At the rVV10 level, Si-site Mg in cubic Cr3Si (Pm-3n) (sublattice concentration 1/8) shows a density of states within about 0.4 eV of the Fermi level of 0.693 states/eV per atom.